## hexagonal NdGa2(10-11)/cubic BAs(110) stack
r2SCAN+rVV10 results
minimum atom–atom distance between film and substrate: 2.18 Å
interface dipole Δ: -1.20 eV

## P63/mmc V2AlC(0001) on I4/m Ti4O5(100)
r2SCAN+rVV10 results
W_sep: 3.55 J/m2
minimum atom–atom distance between film and substrate: 2.05 Å
contact potential difference Φ(V2AlC) − Φ(Ti4O5): 2.01 eV

## PtSi3 on a HfSiO4 substrate
r²SCAN results
remark: a learned potential made the glass; this method failed a lab check: effective work function on HfO₂
effective work function (EWF): 4.255 eV

## hexagonal Zr(10-11) contact to orthorhombic InS(101)
r2SCAN+rVV10 with HSE06 band edges results
remark: this method failed a lab check: a barrier's change between two metals on one substrate
Schottky barrier to the conduction band: 0.61 eV
Schottky barrier to the valence band: 1.28 eV

## hexagonal CdS(11-20)/monoclinic MgV2O6(001) heterointerface
r2SCAN+rVV10 with HSE06 band edges results
VBO (CdS − MgV2O6): 1.22 eV
CBO (CdS − MgV2O6): -0.57 eV

## trigonal BaMg2Sb2(0001)/tetragonal Ba2SnO4(001) stack
r2SCAN+rVV10 results
W_sep: 0.99 J/m2
minimum atom–atom distance between film and substrate: 1.95 Å
interface dipole Δ: 2.60 eV

## Be2Nd2O5/GaN stack
r2SCAN with hybrid band edges results
remark: a learned potential made the glass; 4f levels left out
valence-band offset ΔE_v (barrier for holes from GaN into Be2Nd2O5): 1.093 eV

## AlGaN2(10-10) contacted by ZrOs2
r2SCAN with HSE06 band edges results
remark: this method failed its lab check
Schottky barrier to the conduction band: 1.85 eV
Schottky barrier to the valence band: 2.34 eV